Relaxed structures from a DFT study of Hg on Al's site in Al2O3 (R-3c)

They can include metastable forms and reference structures, such as a clean host or a free molecule. Learned potentials proposed many of the starting structures, and made any amorphous part.

A periodic cell (Al75HgO114, charge -3), relaxed in HSE06:
190
Lattice="4.7596 10.9917 -4.3321 7.1393 -9.6178 -4.3321 -11.8989 -1.374 -4.3321" pbc="T T T"
Al -0.011 -0.003 -11.078
Al -0.015 -2.739 -10.585
Al -2.379 1.356 -10.584
Al 2.378 1.366 -10.593
O -3.116 -5.396 -9.762
O -0.911 -4.166 -9.813
O -3.099 -2.873 -9.786
O 1.641 -2.859 -9.752
O -0.721 -1.247 -9.786
O -3.318 -0.001 -9.786
O 1.472 -0.001 -9.762
O -0.696 1.294 -9.813
O 4.029 1.267 -9.751
O -3.104 2.851 -9.752
O 4.027 -1.249 -9.747
O 6.205 0.008 -9.741
O 1.657 2.828 -9.742
O -0.925 4.125 -9.741
O -3.157 5.341 -9.724
Al -4.761 -5.5 -8.893
Al 0 -5.49 -8.913
Al 2.385 -1.373 -8.893
Al 7.141 -1.366 -8.908
Al -0.004 2.745 -8.913
Al 4.758 2.744 -8.905
Al -4.762 2.752 -8.893
Al -2.48 6.837 -8.889
Al -2.38 -1.374 -8.759
Al -2.385 -4.132 -8.458
Al -4.765 0.01 -8.458
Al 0.012 0 -8.458
Al 9.519 0 -8.462
Al -4.759 -8.244 -8.418
Al 2.373 -4.109 -8.405
Al 4.76 0 -8.418
Al -2.388 4.109 -8.405
Al 2.375 4.1 -8.427
Al -4.78 8.259 -8.418
O -1.571 -2.718 -7.752
O -3.948 -1.401 -7.752
O -1.619 -0.002 -7.752
O -3.83 -9.622 -7.593
O -6.412 -8.358 -7.588
O -1.657 -8.356 -7.581
O -4.032 -6.774 -7.581
O 0.725 -6.751 -7.574
O -6.223 -5.518 -7.589
O -1.465 -5.509 -7.588
O -4.06 -4.266 -7.637
O 0.727 -4.239 -7.587
O 5.508 -4.21 -7.575
O -6.414 -2.631 -7.587
O 3.132 -2.63 -7.589
O 7.874 -2.633 -7.591
O 0.965 -1.383 -7.637
O 5.685 -1.374 -7.588
O 10.443 -1.374 -7.606
O -6.417 -0.098 -7.588
O 3.124 -0.105 -7.581
O 7.868 -0.112 -7.606
O -4.044 1.528 -7.636
O 0.744 1.485 -7.588
O 5.489 1.494 -7.593
O 10.247 1.486 -7.606
O -1.451 2.749 -7.586
O 3.306 2.743 -7.581
O 8.062 2.741 -7.591
O -6.23 2.758 -7.581
O -4.047 4.027 -7.589
O 0.725 4.003 -7.574
O 5.486 4.009 -7.575
O -6.412 5.61 -7.588
O 3.11 5.581 -7.583
O -3.867 6.875 -7.575
O -6.416 8.136 -7.591
O -1.686 8.123 -7.563
O -4.03 9.733 -7.575
O 3.302 -5.457 -7.536
O -1.684 5.588 -7.536
O 0.904 6.837 -7.503
Al -4.702 -2.704 -6.79
Al -0.067 -2.72 -6.79
Al -2.37 1.302 -6.79
Al -7.126 -6.879 -6.722
Al -2.392 -6.874 -6.735
Al 2.376 -6.853 -6.717
Al 4.761 -2.732 -6.722
Al 9.522 -2.737 -6.746
Al -7.136 1.387 -6.735
Al 2.39 1.365 -6.735
Al 7.148 1.366 -6.746
Al -4.774 5.489 -6.722
Al -0.012 5.484 -6.717
Al 4.753 5.493 -6.734
Al -2.379 9.625 -6.734
Al 2.385 -9.612 -6.259
Al 0.005 -5.489 -6.264
Al 4.776 -5.501 -6.25
Al -7.136 -1.382 -6.264
Al 7.155 -1.365 -6.253
Al -0.008 2.749 -6.264
Al -9.525 2.753 -6.261
Al 4.767 2.751 -6.261
Al -2.383 6.886 -6.25
Al 2.372 6.871 -6.259
Al 7.127 6.859 -6.25
Al -4.768 -5.434 -6.217
Al 2.33 -1.412 -6.216
Al -4.701 2.724 -6.217
Hg -2.379 -1.374 -5.519
O 6.367 0.124 -5.481
O 4.035 -9.729 -5.423
O 1.645 -8.143 -5.394
O 6.423 -8.125 -5.409
O -0.909 -6.882 -5.42
O 3.847 -6.866 -5.399
O -3.097 -5.7 -5.402
O 1.657 -5.645 -5.399
O 6.425 -5.61 -5.415
O -5.717 -4.1 -5.414
O -0.705 -4.02 -5.419
O 4.093 -4.031 -5.392
O -3.635 -3.286 -5.431
O 1.65 -2.901 -5.414
O -8.097 -2.734 -5.399
O 6.223 -2.739 -5.42
O -10.254 -1.474 -5.394
O -5.508 -1.501 -5.419
O -0.095 -1.505 -5.431
O 4.03 -1.489 -5.409
O -7.885 0.106 -5.419
O 1.726 0.168 -5.402
O -3.408 0.669 -5.431
O -10.437 1.374 -5.419
O -5.767 1.41 -5.402
O -0.926 1.399 -5.419
O 3.862 1.395 -5.409
O -7.898 2.647 -5.409
O 6.405 2.649 -5.43
O 1.655 2.654 -5.42
O -3.072 2.879 -5.413
O -5.484 4.235 -5.409
O 4.028 4.23 -5.419
O -0.699 4.258 -5.399
O 1.47 5.496 -5.394
O 6.208 5.485 -5.415
O -3.315 5.56 -5.392
O 4.03 6.744 -5.409
O -0.737 6.765 -5.399
O 6.41 8.345 -5.399
O 1.649 8.359 -5.423
O 3.836 9.614 -5.423
Al 4.766 -8.248 -4.576
Al -2.363 -4.158 -4.582
Al 2.458 -4.193 -4.556
Al -9.521 0.004 -4.573
Al -4.799 0.004 -4.582
Al 0.023 0.032 -4.582
Al 4.765 -0.002 -4.581
Al 2.384 4.122 -4.573
Al -2.358 4.225 -4.556
Al 4.753 8.241 -4.576
Al 2.377 -6.896 -4.086
Al -4.824 -2.848 -4.123
Al 0.119 -2.754 -4.123
Al 4.775 -2.748 -4.073
Al -7.156 1.39 -4.095
Al 2.402 1.381 -4.095
Al -2.434 1.48 -4.123
Al 0.024 5.506 -4.086
Al 4.76 5.496 -4.086
O -6.24 0.013 -3.251
O 0.752 1.277 -3.251
O 3.102 5.381 -3.261
O 3.12 -5.412 -3.243
O 0.948 -4.147 -3.23
O -1.601 -2.91 -3.221
O 3.142 -2.879 -3.204
O -4.099 -1.28 -3.221
O 0.766 -1.262 -3.171
O 3.311 0 -3.242
O -1.438 0.069 -3.221
O -4.05 1.295 -3.171
O -1.642 2.895 -3.23
O 3.111 2.866 -3.249
O 0.925 4.12 -3.243
Al -2.379 -1.374 -2.498
Al 2.397 -1.378 -2.385
Al 0.006 2.744 -2.402
Al 0.003 -0.007 -1.927

A periodic cell (Al75HgO114, charge -2, net moment 1 μB), relaxed in HSE06:
190
Lattice="4.7596 10.9917 -4.3321 7.1393 -9.6178 -4.3321 -11.8989 -1.374 -4.3321" pbc="T T T"
O 0.821 -1.411 -11.758
Al 0.002 0.006 -11.044
Al 0 -2.748 -10.721
Al -2.38 1.373 -10.592
Al 2.378 1.372 -10.587
O 1.648 2.861 -9.751
O -0.9 4.109 -9.753
O -3.046 5.347 -9.758
O -4.993 6.997 -9.766
O -3.115 -5.391 -9.738
O -0.939 -4.12 -9.715
O -3.151 -2.87 -9.688
O 1.657 -2.875 -9.715
O 4.021 -1.262 -9.741
O -0.719 -1.249 -9.715
O -3.297 -0.009 -9.741
O 1.47 0.042 -9.688
O 6.19 -0.004 -9.749
O -0.732 1.271 -9.738
O 4.029 1.263 -9.748
O -3.106 2.85 -9.742
Al -4.752 -5.493 -8.903
Al 0.002 -5.477 -8.91
Al -2.364 -1.386 -8.91
Al 2.362 -1.382 -8.91
Al 7.138 -1.366 -8.9
Al -4.766 2.742 -8.9
Al -0.001 2.74 -8.903
Al 4.743 2.749 -8.905
Al -2.394 6.893 -8.92
Al -4.763 -8.241 -8.428
Al -2.371 -4.117 -8.418
Al 2.371 -4.117 -8.418
Al -4.746 -0.005 -8.429
Al 0 -0.01 -8.418
Al 4.748 -0.01 -8.429
Al 9.546 -0.018 -8.384
Al -2.376 4.123 -8.428
Al 2.366 4.103 -8.443
Al -4.789 8.23 -8.384
O 3.085 5.575 -7.65
O -3.839 -9.604 -7.573
O -1.651 -8.35 -7.582
O -6.411 -8.348 -7.585
O -4.03 -6.76 -7.587
O 0.722 -6.754 -7.573
O -6.204 -5.497 -7.586
O -1.46 -5.495 -7.57
O 3.305 -5.489 -7.572
O -4.027 -4.24 -7.572
O 0.727 -4.234 -7.56
O 5.489 -4.233 -7.587
O -6.382 -2.631 -7.604
O -1.651 -2.634 -7.56
O 3.109 -2.639 -7.57
O 7.857 -2.644 -7.573
O -3.83 -1.37 -7.573
O 0.924 -1.375 -7.56
O 5.677 -1.377 -7.582
O -6.398 -0.103 -7.582
O -1.649 -0.11 -7.57
O 3.108 -0.12 -7.573
O 7.853 -0.113 -7.575
O -4.026 1.483 -7.582
O 0.721 1.485 -7.572
O 5.49 1.47 -7.583
O -6.208 2.736 -7.575
O -1.459 2.748 -7.587
O 3.292 2.721 -7.604
O 8.049 2.763 -7.567
O -4.018 4.004 -7.573
O 0.722 3.999 -7.586
O 5.484 3.985 -7.59
O -1.645 5.604 -7.585
O 0.908 6.861 -7.581
O -1.632 8.135 -7.567
O -4.025 9.743 -7.575
O 10.227 1.515 -7.547
O -3.801 6.873 -7.547
O 10.33 -1.332 -7.426
O -6.392 5.49 -7.426
Al -7.117 -6.879 -6.738
Al -2.383 -6.868 -6.746
Al 2.375 -6.859 -6.74
Al 4.76 -2.752 -6.746
Al -4.748 -2.75 -6.74
Al 0 -2.748 -6.72
Al 9.513 -2.749 -6.711
Al -7.142 1.385 -6.742
Al -2.377 1.376 -6.746
Al 2.372 1.364 -6.74
Al 7.15 1.37 -6.742
Al 4.713 5.414 -6.728
Al -4.756 5.491 -6.712
Al -0.019 5.481 -6.738
Al -2.388 9.61 -6.742
Al 2.314 -9.595 -6.259
Al -4.76 -5.494 -6.259
Al -0.003 -5.495 -6.254
Al 4.758 -5.497 -6.259
Al -2.378 -1.372 -6.254
Al 2.381 -1.377 -6.254
Al 7.142 -1.375 -6.255
Al -7.087 -1.329 -6.259
Al -9.518 2.748 -6.26
Al 0.001 2.747 -6.259
Al 4.772 2.68 -6.259
Al -4.761 2.751 -6.255
Al 7.185 6.827 -6.262
Al -2.381 6.871 -6.26
Al 2.32 6.852 -6.262
O 3.87 -9.657 -5.402
O 1.614 -8.107 -5.424
O 6.411 -8.059 -5.426
O -0.93 -6.877 -5.428
O 3.829 -6.865 -5.415
O -3.119 -5.611 -5.43
O 1.652 -5.599 -5.41
O 6.411 -5.582 -5.421
O -5.48 -4.006 -5.415
O -0.726 -4.009 -5.405
O 4.039 -4.018 -5.43
O -3.295 -2.753 -5.41
O 6.218 -2.751 -5.419
O 1.455 -2.746 -5.405
O -7.918 -2.645 -5.402
O -10.232 -1.478 -5.412
O -5.448 -1.467 -5.424
O -0.729 -1.489 -5.405
O 4.041 -1.489 -5.428
O -7.858 0.137 -5.416
O -3.111 0.122 -5.428
O 1.644 0.108 -5.41
O 6.411 0.11 -5.416
O 3.833 1.329 -5.424
O -10.434 1.38 -5.41
O -5.68 1.375 -5.416
O -0.92 1.385 -5.43
O -7.863 2.645 -5.409
O -3.106 2.638 -5.419
O 1.65 2.626 -5.415
O 6.427 2.615 -5.417
O 4.048 4.057 -5.402
O -5.458 4.202 -5.356
O -0.751 4.221 -5.421
O -3.293 5.494 -5.406
O 1.394 5.459 -5.426
O 6.216 5.478 -5.412
O 3.796 6.321 -5.434
O -0.738 6.761 -5.41
O 1.636 8.366 -5.412
Hg 4.759 8.244 -5.165
Al 4.747 -8.268 -4.588
Al -2.376 -4.136 -4.573
Al 2.39 -4.112 -4.573
Al -9.511 -0.003 -4.568
Al -4.75 0.013 -4.573
Al -0.014 0.004 -4.573
Al 4.766 -0.015 -4.573
Al -2.386 4.127 -4.57
Al 2.407 4.123 -4.588
Al 2.375 -6.87 -4.094
Al 4.782 -2.751 -4.111
Al -4.758 -2.744 -4.094
Al -7.142 1.388 -4.097
Al -2.389 1.395 -4.111
Al 2.382 1.37 -4.094
Al -0.001 5.492 -4.096
Al 4.762 5.528 -4.052
Al 0 -2.748 -4.05
O 3.149 -2.864 -3.318
O -4.05 -1.246 -3.258
O -6.231 0.006 -3.25
O -1.474 0.037 -3.318
O 3.326 0.009 -3.258
O -4.049 1.284 -3.272
O -1.657 2.871 -3.254
O 0.916 4.118 -3.252
O 3.123 -5.392 -3.249
O 0.926 -4.149 -3.236
O -1.676 -2.849 -3.236
O 0.75 -1.246 -3.236
O 0.729 1.279 -3.249
O 3.102 2.841 -3.234
O 3.093 5.351 -3.214
Al 2.474 -1.374 -2.395
Al -2.427 -1.293 -2.395
Al -0.003 2.772 -2.406
Al 0.014 0.061 -1.93
O -1.183 -0.953 -1.102

A periodic cell (Al75HgO114, charge -1), relaxed in HSE06:
190
Lattice="4.7596 10.9917 -4.3321 7.1393 -9.6178 -4.3321 -11.8989 -1.374 -4.3321" pbc="T T T"
Al 0.002 0.002 -11.07
Al 0 -2.746 -10.586
Al -2.376 1.328 -10.587
Al 2.38 1.372 -10.59
O -3.101 -5.388 -9.761
O -0.922 -4.124 -9.75
O -3.101 -2.861 -9.756
O -3.307 -0.03 -9.751
O -3.284 5.061 -9.78
O 1.618 -2.866 -9.704
O -0.73 -1.261 -9.746
O 4.041 -1.253 -9.727
O 1.46 -0.005 -9.744
O 6.228 0.033 -9.704
O -0.72 1.251 -9.748
O 4.029 1.269 -9.743
O -3.101 2.743 -9.736
O 1.653 2.856 -9.747
O -0.926 4.119 -9.743
Al -4.747 -5.484 -8.91
Al 0.007 -5.493 -8.906
Al -2.375 -1.384 -8.904
Al 2.393 -1.382 -8.911
Al 7.126 -1.381 -8.911
Al -4.75 2.739 -8.911
Al -0.003 2.745 -8.901
Al 4.759 2.741 -8.906
Al -4.764 -8.244 -8.427
Al -2.358 -4.123 -8.441
Al 2.387 -4.117 -8.422
Al -4.757 -0.005 -8.427
Al 0.009 -0.004 -8.425
Al 4.76 -0.008 -8.422
Al 9.511 -0.006 -8.425
Al -2.382 4.116 -8.388
Al 2.383 4.12 -8.428
Al -4.763 8.249 -8.388
O -3.847 -9.605 -7.571
O -6.414 -8.371 -7.587
O -1.65 -8.349 -7.587
O -4.019 -6.763 -7.583
O 0.731 -6.759 -7.588
O -1.446 -5.497 -7.587
O 3.301 -5.494 -7.574
O -3.995 -4.239 -7.634
O 0.734 -4.238 -7.575
O 5.487 -4.234 -7.566
O -1.632 -2.634 -7.595
O 3.109 -2.635 -7.566
O 7.867 -2.638 -7.574
O -3.822 -1.369 -7.587
O 0.928 -1.372 -7.574
O 5.683 -1.375 -7.566
O 10.437 -1.375 -7.583
O -6.412 -0.099 -7.583
O -1.643 -0.11 -7.58
O 3.111 -0.112 -7.574
O 7.867 -0.118 -7.574
O -4.037 1.471 -7.571
O 0.733 1.482 -7.583
O 5.483 1.484 -7.575
O 10.246 1.478 -7.58
O -6.223 2.745 -7.587
O -1.45 2.728 -7.576
O 3.301 2.747 -7.588
O 8.055 2.73 -7.595
O -4.047 3.986 -7.562
O 0.738 4.003 -7.577
O 5.482 4.001 -7.587
O -6.421 5.603 -7.577
O 3.114 5.604 -7.587
O 0.951 6.868 -7.562
O -6.431 8.136 -7.576
O -4.043 9.755 -7.562
O -6.224 -5.496 -7.542
O -6.407 -2.642 -7.542
O -1.639 5.5 -7.464
O -3.936 6.914 -7.464
O -1.563 8.196 -7.464
Al -7.175 -6.933 -6.739
Al -2.355 -6.878 -6.74
Al 2.379 -6.869 -6.747
Al 0.01 -2.75 -6.741
Al -4.687 -2.747 -6.739
Al 4.76 -2.748 -6.734
Al 9.519 -2.749 -6.747
Al -7.145 1.4 -6.74
Al -2.383 1.375 -6.738
Al 2.382 1.374 -6.747
Al 7.133 1.366 -6.741
Al -4.767 5.499 -6.72
Al 0.001 5.488 -6.72
Al 4.74 5.478 -6.74
Al -2.373 9.622 -6.72
Al -2.379 6.87 -6.363
Al 2.382 -9.618 -6.254
Al -4.702 -5.54 -6.276
Al 0.003 -5.495 -6.262
Al 4.757 -5.496 -6.257
Al 2.381 -1.372 -6.257
Al 7.141 -1.376 -6.257
Al -7.129 -1.302 -6.276
Al -2.341 -1.348 -6.255
Al -9.521 2.75 -6.262
Al -4.758 2.749 -6.258
Al -0.001 2.747 -6.254
Al 4.759 2.745 -6.262
Al 7.072 6.842 -6.276
Al 2.378 6.871 -6.258
O 4.033 -9.729 -5.414
O 1.65 -8.132 -5.418
O 6.388 -8.112 -5.419
O -0.906 -6.879 -5.422
O 3.833 -6.875 -5.424
O -3.059 -5.63 -5.426
O 1.644 -5.612 -5.429
O 6.407 -5.596 -5.404
O -5.12 -4.001 -5.448
O -0.717 -4.007 -5.416
O 4.034 -4.009 -5.404
O 1.469 -2.751 -5.404
O -3.204 -2.683 -5.403
O 6.214 -2.746 -5.404
O -8.253 -2.434 -5.448
O -5.483 -1.487 -5.411
O -0.7 -1.476 -5.419
O 4.031 -1.489 -5.404
O -10.353 -1.434 -5.404
O -3.102 0.125 -5.416
O 1.649 0.119 -5.424
O 6.402 0.103 -5.404
O -7.873 0.166 -5.426
O -10.449 1.382 -5.416
O -5.679 1.377 -5.415
O -0.922 1.372 -5.414
O 3.837 1.382 -5.429
O -3.105 2.641 -5.412
O 1.652 2.637 -5.418
O 6.408 2.625 -5.416
O -7.868 2.655 -5.422
O -5.493 4.229 -5.411
O -0.706 4.208 -5.372
O 4.014 4.224 -5.422
O -3.315 5.5 -5.395
O 1.464 5.494 -5.411
O 6.173 5.464 -5.426
O -0.725 6.745 -5.395
O 4.027 6.759 -5.415
O 1.645 8.356 -5.412
O 6.41 8.36 -5.411
O 3.823 9.616 -5.416
Hg -7.139 -4.122 -5.035
Al 4.749 -8.243 -4.572
Al -2.376 -4.11 -4.579
Al 2.384 -4.139 -4.578
Al -9.531 -0.003 -4.579
Al -4.755 -0.001 -4.569
Al 0.007 0.009 -4.572
Al 4.744 0.005 -4.578
Al -2.379 4.137 -4.579
Al 2.375 4.126 -4.574
Al 4.759 8.248 -4.569
Al 2.368 -6.888 -4.109
Al -4.753 -2.747 -4.056
Al 0.003 -2.744 -4.095
Al 4.76 -2.748 -4.079
Al -7.139 1.377 -4.096
Al -2.38 1.384 -4.093
Al 2.371 1.393 -4.109
Al -0.007 5.499 -4.09
Al 4.757 5.494 -4.096
O 3.086 -5.412 -3.302
O 0.913 -4.129 -3.251
O 0.717 -1.251 -3.255
O 3.29 0.033 -3.302
O -4.029 1.267 -3.251
O 0.717 1.277 -3.263
O 3.104 2.87 -3.254
O 3.109 5.386 -3.256
O -1.635 -2.858 -3.239
O 3.112 -2.854 -3.21
O -4.017 -1.246 -3.244
O -6.215 0.011 -3.245
O -1.463 0.005 -3.248
O -1.655 2.864 -3.242
O 0.924 4.128 -3.243
Al -2.379 -1.377 -2.405
Al 2.343 -1.311 -2.407
Al -0.003 2.758 -2.409
Al -0.042 0.02 -1.923

A periodic cell (Al75HgO114, net moment 1 μB), relaxed in HSE06:
190
Lattice="4.7596 10.9917 -4.3321 7.1393 -9.6178 -4.3321 -11.8989 -1.374 -4.3321" pbc="T T T"
Al 0 -0.001 -11.065
Al 0.004 -2.746 -10.581
Al -2.375 1.353 -10.587
Al 2.38 1.368 -10.588
O -3.073 -5.391 -9.758
O -3.091 -2.858 -9.756
O 4.031 -1.262 -9.76
O 6.217 0 -9.759
O 4.032 1.259 -9.752
O -3.114 5.388 -9.78
O -0.913 -4.121 -9.747
O 1.656 -2.86 -9.747
O -0.725 -1.263 -9.739
O -3.297 -0.001 -9.742
O 1.46 -0.002 -9.747
O -0.726 1.254 -9.743
O -3.111 2.848 -9.743
O 1.655 2.852 -9.743
O -0.917 4.099 -9.713
Al -4.719 -5.506 -8.952
Al 0.007 -5.495 -8.907
Al -2.372 -1.376 -8.902
Al 2.387 -1.376 -8.913
Al 7.14 -1.377 -8.924
Al -4.765 2.748 -8.9
Al 0.005 2.734 -8.894
Al 4.758 2.743 -8.907
Al -2.382 6.866 -8.916
Al -4.757 -8.247 -8.419
Al -2.37 -4.122 -8.432
Al 2.386 -4.119 -8.422
Al -4.746 0.007 -8.421
Al 0.004 -0.004 -8.422
Al 4.762 -0.002 -8.432
Al 9.516 0.002 -8.425
Al -2.37 4.116 -8.413
Al 2.374 4.112 -8.426
Al -4.775 8.232 -8.411
O -3.834 -9.623 -7.58
O -6.411 -8.383 -7.572
O -1.64 -8.368 -7.581
O -3.974 -6.786 -7.594
O 0.726 -6.759 -7.584
O -1.451 -5.497 -7.584
O 3.298 -5.51 -7.595
O 5.482 -4.251 -7.613
O -4.034 -4.236 -7.598
O 0.733 -4.236 -7.582
O -1.648 -2.637 -7.582
O 3.118 -2.629 -7.59
O 7.912 -2.626 -7.64
O -3.807 -1.356 -7.572
O 0.921 -1.378 -7.583
O 5.696 -1.37 -7.615
O 10.443 -1.37 -7.58
O -6.408 -0.052 -7.591
O -1.639 -0.107 -7.575
O 3.102 -0.103 -7.597
O 7.872 -0.105 -7.587
O -4.026 1.492 -7.579
O 0.729 1.482 -7.579
O 5.487 1.481 -7.584
O 10.246 1.477 -7.575
O -1.458 2.74 -7.572
O 3.301 2.746 -7.585
O 8.06 2.747 -7.578
O -6.212 2.76 -7.58
O -4.027 4.014 -7.588
O 0.729 4.002 -7.58
O 5.482 3.999 -7.581
O -6.417 5.605 -7.569
O -1.652 5.609 -7.593
O 3.081 5.598 -7.58
O -3.836 6.866 -7.588
O 0.911 6.871 -7.591
O -6.418 8.136 -7.562
O -1.657 8.13 -7.592
O -4.031 9.721 -7.59
O -6.077 -5.711 -7.538
O -6.275 -2.413 -7.531
Al 9.529 -2.753 -6.751
Al -7.166 -6.93 -6.705
Al -2.356 -6.884 -6.743
Al 2.373 -6.871 -6.739
Al -0.004 -2.755 -6.738
Al -4.685 -2.735 -6.705
Al 4.797 -2.75 -6.749
Al -7.137 1.398 -6.739
Al -2.377 1.375 -6.734
Al 2.38 1.376 -6.741
Al 7.137 1.375 -6.74
Al -4.762 5.495 -6.739
Al -0.001 5.491 -6.745
Al 4.72 5.471 -6.739
Al -2.38 9.619 -6.744
Al 2.379 -9.616 -6.254
Al -0.009 -5.496 -6.262
Al 4.765 -5.526 -6.282
Al -2.362 -1.357 -6.256
Al 2.358 -1.372 -6.28
Al 7.171 -1.369 -6.293
Al -9.51 2.74 -6.265
Al 0 2.745 -6.254
Al -4.755 2.75 -6.255
Al 4.764 2.751 -6.266
Al -2.381 6.869 -6.266
Al 2.371 6.871 -6.256
Al -4.729 -5.534 -6.243
Al -7.128 -1.34 -6.228
Al 7.075 6.875 -6.236
O 6.344 -2.815 -5.596
O 3.945 -4.058 -5.502
O 4.046 -1.384 -5.509
O 4.027 -9.726 -5.41
O 1.649 -8.135 -5.414
O 6.407 -8.132 -5.409
O -0.923 -6.875 -5.418
O 3.834 -6.877 -5.416
O -3.1 -5.614 -5.415
O 1.633 -5.623 -5.418
O 6.414 -5.621 -5.425
O -5.491 -4.014 -5.447
O -0.743 -4.01 -5.426
O -8.063 -2.757 -5.445
O -3.291 -2.743 -5.412
O 1.436 -2.747 -5.427
O -10.26 -1.481 -5.413
O -5.473 -1.469 -5.377
O -0.732 -1.483 -5.41
O -7.869 0.12 -5.411
O -3.104 0.119 -5.411
O 1.648 0.111 -5.415
O 6.425 0.119 -5.425
O -10.437 1.368 -5.422
O -5.678 1.38 -5.411
O -0.921 1.374 -5.41
O 3.833 1.395 -5.42
O -7.862 2.636 -5.418
O -3.106 2.638 -5.417
O 1.649 2.634 -5.414
O 6.415 2.64 -5.42
O -5.484 4.234 -5.417
O -0.728 4.231 -5.425
O 4.026 4.229 -5.419
O -3.303 5.496 -5.425
O 1.454 5.489 -5.426
O 6.203 5.489 -5.408
O -0.729 6.755 -5.432
O 4.013 6.754 -5.404
O 1.648 8.363 -5.428
O 6.372 8.361 -5.358
O 3.825 9.621 -5.408
Al 4.756 -8.246 -4.568
Al -2.381 -4.127 -4.567
Al 2.309 -4.138 -4.563
Al -9.521 0 -4.568
Al -4.752 0.013 -4.56
Al -0.005 0.002 -4.567
Al 4.776 0.064 -4.584
Al -2.377 4.126 -4.585
Al 2.377 4.121 -4.577
Al 4.734 8.244 -4.554
Al 2.375 -6.874 -4.092
Al -4.764 -2.736 -4.08
Al -0.017 -2.749 -4.082
Al -7.134 1.374 -4.091
Al -2.381 1.378 -4.09
Al 2.376 1.373 -4.092
Al 0.005 5.499 -4.099
Al 4.758 5.501 -4.091
Hg 4.745 -2.744 -3.906
O 3.099 -5.38 -3.254
O 0.824 -4.181 -3.264
O 3.312 -0.009 -3.256
O -1.647 2.854 -3.251
O 0.924 4.124 -3.252
O 3.114 5.376 -3.254
O -1.666 -2.861 -3.249
O 2.766 -2.875 -3.196
O -4.028 -1.257 -3.241
O 0.68 -1.242 -3.238
O -6.217 0.005 -3.245
O -1.474 0.01 -3.242
O -4.033 1.265 -3.248
O 0.728 1.264 -3.248
O 3.108 2.859 -3.249
Al -2.385 -1.372 -2.403
Al 2.318 -1.341 -2.38
Al 0.007 2.748 -2.408
Al -0.026 0.007 -1.921
